Simulation summary

LDA predicts that tetragonal (P42/nmc) HfO₂ co-doped with Al on 12.5% and Ge on 6.25% of the cation sites, with compensating vacancies on 3.12% of the O sites (relaxed lattice parameters and positions (zero stress), one Hf₂₆Al₄Ge₂O₆₂ SQS, no configurational averaging) (remark: not checked against measurements; the tetragonal cell is distorted, and is tetragonal only on average) has a smallest pseudocubic lattice constant of 4.959 angstrom, a middle pseudocubic lattice parameter of 4.981 angstrom and a longest pseudocubic lattice parameter of 5.085 angstrom. PBEsol gives monoclinic Hf₀.₅Zr₀.₅O₂, space group P21/c, with Y on 12.5% and Ta on 12.5% of cation sites (relaxed lattice parameters and positions (zero stress), one Hf₁₂Zr₁₂Y₄Ta₄O₆₄ SQS, no configurational averaging) (remark: not checked against measurements) a smallest pseudocubic lattice constant of 5.125 angstrom, a middle pseudocubic lattice parameter of 5.212 angstrom and a longest pseudocubic lattice parameter of 5.290 angstrom. HSE06 gives fully strained In₀.₅Ga₀.₅As on InP(001) (interface no. 1) (remark: the alloy is an ordered stand-in; this method missed its lab check) a valence band offset (VBM of In0.5Ga0.5As less that of InP) of 0.46 eV. r2SCAN+rVV10 predicts that a freestanding (100)-oriented monoclinic HfO₂ (P21/c) thin film with a thickness of 3 cation layers (clean surface) (remark: not checked against measurements; it may have no barrier to the lower form; only metastable) has an effective coordination number in cation layer 1, counted from the surface with the higher vacuum level of 5.3, an effective coordination number in cation layer 2, counted from the surface with the higher vacuum level of 6.6 and an effective coordination number in cation layer 3, counted from the surface with the higher vacuum level of 4.6. r2SCAN ΔSCF on r2SCAN+rVV10 geometries gives a C atom (bonded to O and Co, and to Cu of the surface; one of 2 alike) of intact adsorbed CoCp(CO)2 on Cu(111) (clean surface) (at a coverage of 1.14/nm²) (remark: not checked against measurements) a C 1s binding energy plus the adsorbate-free surface's work function, minus the 1s binding energy of C bonded to O and Co in gas-phase CoCp(CO)2 of -2.05 eV, an initial-state part of the C 1s shift (relative to C bonded to O and Co in gaseous CoCp(CO)2, after adding the adsorbate-free surface's work function) of 1.12 eV and a final-state (screening) part of the C 1s shift (relative to C bonded to O and Co in gaseous CoCp(CO)2, after adding the adsorbate-free surface's work function) of -3.17 eV. PBEsol on rescaled r2SCAN geometries gives F trapped at a vacancy of Os in AlOs (#221) (F uptake from HF with H₂ evolution, at a site bordered by 2 Al, counting the cost of creating the vacancy by moving one Os to its elemental phase) (remark: not checked against measurements) a solution energy E_sol excluding zero-point energy of 2.32 eV and an impurity solution energy after r2SCAN zero-point correction of 2.24 eV. r2SCAN-D4//ωB97X-D3(BJ) predicts that the gas-phase protolysis WOCl4 + H2O2 → WO(OOH)Cl3 + HCl (remark: the same calculation in ωB97M-V missed its lab check on activation energies) has a ΔH‡ (298 K, singlet path, vs. separated reactants) of 1.7 kJ/mol. transition-state theory on ωB97M-V//r2SCAN+rVV10 gives the reaction [C4H9S]* + MoO2Cl2 → Cl* + [C4H9S]MoO2Cl at a full inhibitor layer of butanethiol (bound by BuSH + OH* → C4H9S* + H2O; 3.0 per nm²), less one molecule per cell, on hydroxylated m-ZrO₂(1̄11) slab carrying 4.5 bridging OH per nm² (cell footprint 1.33 nm², gas pressure set to 10 Pa) (remark: not checked against measurements; no saddle was found; the products lie above the transition state; with estimated vibrations) a base-10 logarithm of the reactive sticking coefficient, 400 °C of -0.2.